DFT results

Zn impurity at the Σ7 (321)[-111] symmetric tilt grain boundary of face-centered cubic Ir, Ir substitutional site, 2.5 Å off the boundary plane, 1 solute/0.83 nm²
functional: r2SCAN meta-GGA
remark: this method missed its lab check
impurity segregation energy with respect to the substitutional position in bulk Ir (negative = attractive): -0.03 eV